{"compound": "amorphous SiO2 surface model (OH coverage = 4.1 nm⁻²)", "system": "band of the bend of OH bonded to Si (mixed with the Si-O stretch of OH bonded to Si; the higher in wavenumber of 2 such; one mode per cell) at the reacting site before the step O-H* + O-SiCl3* → (O)2SiCl2* + HCl (earlier: SiCl4 binds at O-H and loses Cl as HCl), 1.5 nm² supercell", "method": "DFT (PBEsol)", "remark": "not checked against measurements; one small patch, and a learned potential made the glass; rough, from few k-points", "infrared intensity (per cell, summed over both in-plane directions) [km/mol]": 46}